IrS2 (Pnma), hole carriers; r2SCAN + spin-orbit coupling (remark: The undoped crystal's own electrons and holes change the coefficient by 10 μV/K or more up to 10¹⁸ per cm³ at 600 K and up to 10²⁰ at 900 K, and the second set's often at heavier doping and lower temperature too. Those values hang on the gap, and on giving electrons and holes the same relaxation time. r2SCAN usually makes a gap too narrow. HSE06 gives these bands a gap of 1.11 eV); thermopower S with 1e+18 carriers/cm³ at 300 K: 637 μV/K; thermopower S with 1e+19 carriers/cm³ at 300 K: 439 μV/K; thermopower S with 1e+20 carriers/cm³ at 300 K: 243 μV/K; thermopower S with 1e+21 carriers/cm³ at 300 K: 77 μV/K
SnBa3TeS4 (Cmcm); r2SCAN and r2SCAN+rVV10; static dielectric constant ε0: 17.1
Pb2O3 (P21/c); r2SCAN + spin-orbit coupling (remark: The undoped crystal's own electrons and holes change the coefficient by 10 μV/K or more up to 10¹⁸ per cm³ at 900 K, and the second set's often at heavier doping and lower temperature too. Those values hang on the gap, and on giving electrons and holes the same relaxation time. r2SCAN usually makes a gap too narrow. HSE06 gives these bands a gap of 1.97 eV); intrinsic thermopower at 900 K: -392 μV/K
α-Mg2P2O7; DFT (r2SCAN) (remark: without LO-TO splitting); maximum zone-center phonon frequency (no LO-TO splitting): 1243 1/cm
defect chalcopyrite Al2ZnTe4, at 600 K; r2SCAN+rVV10; phonon thermal conductivity: 2.9 W m⁻¹ K⁻¹; κL (isotopically pure): 3.0 W m⁻¹ K⁻¹; κph with boundary scattering for 100 nm grains: 1.9 W m⁻¹ K⁻¹; lattice thermal diffusivity: 2.2 mm²/s; constant-volume heat capacity: 1.34 MJ/(m³ K); heat-capacity-weighted phonon–phonon linewidth in per cent of frequency: 1.9
SrN2O6 (Pa-3); DFT (r2SCAN); upper limit of the phonon spectrum: 1480 1/cm; highest LO phonon frequency at Γ: 1480 1/cm; average phonon wavenumber: 543 1/cm; ΘD from the first moment of the phonon DOS: 1041 K; maximum phonon gap width Δω_max: 516 1/cm; zero-point vibrational energy (ZPVE): 101.0 meV atom⁻¹ [measured: Debye temperature = 142 K (single crystal, from elastic constants, counted per formula unit not per atom)]
TiBa2Se2S2 (I4/mmm); HSE06 + spin-orbit coupling; σ/τ (undoped, 300 K): 0.0024 ×10¹⁸ per Ω m s; σ/τ (undoped, 600 K): 0.20 ×10¹⁸ per Ω m s; σ/τ (undoped, 900 K): 1.1 ×10¹⁸ per Ω m s
I-WCu2S4 (I-42m); r2SCAN+rVV10; rms vibrational amplitude of copper in the c direction at 298 K: 0.153 Å; root-mean-square displacement of copper perpendicular to the c axis at 298 K: 0.108 Å; rms vibrational amplitude of tungsten in the c direction at 298 K: 0.110 Å; root-mean-square displacement of tungsten perpendicular to the c axis at 298 K: 0.077 Å; rms vibrational amplitude of sulfur in the c direction at 298 K: 0.129 Å; root-mean-square displacement of sulfur perpendicular to the c axis at 298 K: 0.107 Å
ZrTbSb (I4/mmm); r2SCAN+rVV10 (remark: has imaginary modes); phonon ω_min (imaginary modes negative): -10 1/cm; upper limit of the phonon spectrum: 221 1/cm
Ga2Ca3N4 (C2/c); DFT (r2SCAN); frequency of the strongest Raman-active phonon: 576 1/cm; percentage of the total Raman spectral area in the strongest line: 20; Raman efficiency of the strongest peak: 110 ×10⁻⁹ per cm per sr; Raman scattering efficiency integrated over the whole spectrum: 560 ×10⁻⁹ per cm per sr; Tr(ε∞)/3: 5.68
NiKP3O9 (R3); r2SCAN+U; calculated smallest direct gap: 5.08 eV
Bi10Te3 (R-3m); r2SCAN+rVV10 (remark: may be too low, without LO-TO splitting); upper limit of the phonon spectrum: 135 1/cm